- UAs [Fm-3m], neutral vacant U site (VU), 32 atoms/cell: PBEsol near-Fermi-level density of states (DOS, window half-width ≈ 0.4 eV) 2.760 states/eV per atom, spin polarisation in the vicinity of the Fermi level 72.51 %, largest atomic spin magnetic moment 1.859 Bohr magnetons